Simulation summary

Formula	Symmetry	Functional	Remark	Electron effective mass [m_0]
MgZn2S2Se	P3m1	DFT (PBEsol)	-	0.16
Al₆AsP₂Sb₃	P31m, no. 157	DFT (PBE)	doubtful: the gap is so narrow that the bands may be inverted	0.13